- Ag2AuTlTiS4 (P-42m): r²SCAN V/N 25.6 Å3/atom